{"compound": "SiCl4 on hydroxylated h-La2O3(0001) (10.0 OH/nm²)", "system": "coverage 0.83 × 10¹⁴ cm⁻², molecular state", "method": "HSE06-D3//r2SCAN+rVV10", "remark": "not checked against measurements; one of several forms of this termination; the surface is metastable, as it has a lower form; at best metastable, as a reacted form is lower in r2SCAN+rVV10; a bond of the surface opens", "binding energy to the surface (negative if bound) [eV]": -2.87}